- NaUSn6 [Fm-3m]: PBE maximum local magnetic moment 2.01 Bohr magnetons, saturation magnetic polarisation J_s 0.00 T, absolute spin polarisation at the Fermi level 0.0 %, energy advantage of parallel spin alignment over the best alternative arrangement -30 meV per magnetic atom
- Cs2RuRhH6 [P-3m1]: r²SCAN maximum local magnetic moment 0.39 Bohr magnetons, saturation magnetic polarisation J_s 0.00 T, absolute spin polarisation at the Fermi level 0.0 %, energy advantage of parallel spin alignment over the best alternative arrangement -1 meV per magnetic atom
- Ca2ThMoO6 [P21]: r2SCAN+U maximum local magnetic moment 1.04 Bohr magnetons, saturation magnetic polarisation J_s 0.17 T, energy advantage of parallel spin alignment over the best alternative arrangement 1 meV per magnetic atom
- PdCl2 [R-3m, rhombohedral]: r2SCAN+rVV10 maximum local magnetic moment 1.23 Bohr magnetons, saturation magnetic polarisation J_s 0.00 T, energy advantage of parallel spin alignment over the best alternative arrangement -12 meV per magnetic atom
- EuLuAgTe3 [Cmcm, orthorhombic]: r2SCAN+rVV10 (remark: the magnetic order is undecided) maximum local magnetic moment 6.93 Bohr magnetons, saturation magnetic polarisation J_s 0.47 T, energy advantage of parallel spin alignment over the best alternative arrangement 1 meV per magnetic atom
- CrTc2O8 [C2/m, monoclinic]: r2SCAN+rVV10 maximum local magnetic moment 2.22 Bohr magnetons, saturation magnetic polarisation J_s 0.00 T, absolute spin polarisation at the Fermi level 0.0 %, energy advantage of parallel spin alignment over the best alternative arrangement -9.9 meV per magnetic atom
- Ce4B2Cl5 [Immm, orthorhombic]: r²SCAN maximum local magnetic moment 0.99 Bohr magnetons, saturation magnetic polarisation J_s 0.00 T, absolute spin polarisation at the Fermi level 0.0 %, energy advantage of parallel spin alignment over the best alternative arrangement -30 meV per magnetic atom
- WS2 [Pm, monoclinic]: PBE maximum local magnetic moment 0.11 Bohr magnetons, saturation magnetic polarisation J_s 0.01 T, absolute spin polarisation at the Fermi level 8 %, energy advantage of parallel spin alignment over the best alternative arrangement 3 meV per magnetic atom